ωB97M-V//PBE0-D3(BJ) predicts that the gas-phase reaction [GaBr3]2 → 2 GaBr3 has a dissociation enthalpy ΔH at 298 K of 81.8 kJ/mol, a Gibbs energy change on reaction at 298 K and 1 bar of 30 kJ/mol, a Gibbs energy change on reaction at 500 K and 1 bar of -8 kJ/mol and a Gibbs energy change on reaction at 700 K and 1 bar of -47 kJ/mol. CCSD(T)//PBE0-D3(BJ) gives the gas-phase reaction Zr2F8 → 2 ZrF4 (remark: not checked against measurements) a ΔH$_{diss}$ at 298 K of 104.5 kJ/mol. PBE0-D3(BJ) predicts that the gas-phase reaction [Mg(SiMe3)2]2 → 2 Mg(SiMe3)2 (remark: not checked against measurements) has a dissociation enthalpy ΔH at 298 K of 91.8 kJ/mol and a ΔS$_{rxn}$ at 298 K and 1 bar of 184 J/(mol K). rev-vdW-DF2//PBE0-D3(BJ) gives the gas-phase reaction Mo2O4Cl4 → 2 MoO2Cl2 (remark: not checked against measurements) a ΔH$_{diss}$ at 298 K of 16.6 kJ/mol. ωB97M-V//PBE0-D3(BJ) predicts that the gas-phase reaction [ZnMeI]2 → 2 ZnMeI (remark: not checked against measurements) has a dissociation enthalpy ΔH at 298 K of 51.5 kJ/mol, a Gibbs energy change on reaction at 298 K and 1 bar of 17 kJ/mol, a Gibbs energy change on reaction at 500 K and 1 bar of -11 kJ/mol and a Gibbs energy change on reaction at 700 K and 1 bar of -39 kJ/mol. ωB97M(2)//PBE0-D3(BJ) gives the gas-phase reaction [BCl2(NH2)]2 → 2 BCl2(NH2) (remark: not checked against measurements) a dissociation enthalpy ΔH at 298 K of 68.4 kJ/mol. ωB97M-V//PBE0-D3(BJ) gives the gas-phase reaction [MoOCl4]2 → 2 MoOCl4 (remark: not checked against measurements) a dissociation enthalpy ΔH at 298 K of 39.4 kJ/mol, a Gibbs energy change on reaction at 298 K and 1 bar of -13 kJ/mol, a Gibbs energy change on reaction at 500 K and 1 bar of -52 kJ/mol and a Gibbs energy change on reaction at 700 K and 1 bar of -90 kJ/mol. CCSD(T)//PBE0-D3(BJ) gives the gas-phase reaction [CaCl2]2 → 2 CaCl2 (remark: not checked against measurements) a dissociation enthalpy ΔH at 298 K of 221.9 kJ/mol. r²SCAN-D4//PBE0-D3(BJ) predicts that the gas-phase reaction [Be(OH)2]2 → 2 Be(OH)2 (remark: not checked against measurements) has a dissociation enthalpy ΔH at 298 K of 219.7 kJ/mol. ωB97M(2)//PBE0-D3(BJ) gives the gas-phase reaction [Zr(iPr)4]2 → 2 Zr(iPr)4 (remark: not checked against measurements; the dimer is a loose pair) a dissociation enthalpy ΔH at 298 K of 30.4 kJ/mol. r²SCAN-D4//PBE0-D3(BJ) predicts that the gas-phase reaction [BCl2(OtBu)]2 → 2 BCl2(OtBu) (remark: not checked against measurements) has a dissociation enthalpy ΔH at 298 K of 36.4 kJ/mol. r²SCAN-D4//PBE0-D3(BJ) predicts that the gas-phase reaction B2H6 → 2 BH3 (remark: not checked against measurements) has a dissociation enthalpy ΔH at 298 K of 186.9 kJ/mol. CCSD(T)//PBE0-D3(BJ) gives the gas-phase reaction Mo2Cl8 → 2 MoCl4 (remark: not checked against measurements; a ground state's spin is unsure) a ΔH$_{diss}$ at 298 K of 54.6 kJ/mol. ωB97M-V//PBE0-D3(BJ) predicts that the gas-phase reaction [Mg(acac)2]2 → 2 Mg(acac)2 (acac: acetylacetonato) (remark: not checked against measurements) has a dissociation enthalpy ΔH at 298 K of 127.5 kJ/mol, a Gibbs energy change on reaction at 298 K and 1 bar of 69 kJ/mol, a Gibbs energy change on reaction at 500 K and 1 bar of 28 kJ/mol and a Gibbs energy change on reaction at 700 K and 1 bar of -12 kJ/mol. CCSD(T)//PBE0-D3(BJ) predicts that the gas-phase reaction [Bi(OH)3]2 → 2 Bi(OH)3 (remark: not checked against measurements) has a dissociation enthalpy ΔH at 298 K of 89.5 kJ/mol. CCSD(T)//PBE0-D3(BJ) gives the gas-phase reaction [GaH2(NH2)]2 → 2 GaH2(NH2) (remark: not checked against measurements) a dissociation enthalpy ΔH at 298 K of 192.7 kJ/mol.